Calculated properties

Q: What does rev-vdW-DF2 give for isolated Sb atom on defective free-standing ML 1H-NbS2 (one V_S, upper S sublayer) (remark: the same calculation in r2SCAN+rVV10 missed its lab check)?
A: The binding energy (at its deepest site, against the free atom, positive if bound) is 2.96 eV, the energy relative to the free atom (at the transition state for passing through) is 0.93 eV, the energy relative to bulk Sb (at its deepest site) is -0.04 eV, the energy relative to bulk Sb (at the transition state for passing through) is 3.86 eV, the energy relative to an adatom on the pristine sheet (at its deepest site) is -0.02 eV and the energy relative to an adatom on the pristine sheet (at the transition state for passing through) is 3.88 eV.